## the reaction Ru(Me-amd)2* + H* → Ru(Me-amd)* + HMe-amd* on Ru(10-15), HMe-amd: N,N'-dimethylacetamidine, Me-amd: N,N'-dimethylacetamidinate
RPBE//rev-vdW-DF2 results
remark: this method puts whole depositions too far uphill
reaction energy (each species adsorbed separately): -0.17 eV

## the reaction CH3CHCH2* → CH3CHCH* + H* on Mo(110)
optB88-vdW//rev-vdW-DF2 results
remark: not checked against measurements
reaction energy (each species adsorbed separately): -0.48 eV